Simulation summary

Calculations on NbZr on amorphous Al2O3 with DFT (r2SCAN) (remark: a learned potential made the glass) yield a vacuum work function of the separated metal slab of 3.415 eV and an ideal work of separation with unrelaxed surfaces of 3.592 J m-2.